First-principles data

Within HSE06, interstitial-type H defect near the boundary of non-crystalline HfO2 on non-crystalline SiO2 (0.8 Å into the amorphous HfO2 from interface 1, bonded to 1 O at charge +1, bonded to 2 Hf at charge -1) (remark: one site in one model; the H stays a proton, with its electrons on the stack's own atoms; this method missed its lab check) is found to have an isotropic Hf-177 hyperfine coupling of the atom with the most spin (charge state 0) of 69.1 MHz.